How well do first-principles methods describe Heusler ScNi2Al?

### Lattice constant a
| source | value | notes |
|---|---|---|
| lab | 5.99 Å | MnCu2Al type |
| r2SCAN | 6.007 Å | calculated |
| PBEsol | 5.985 Å | calculated |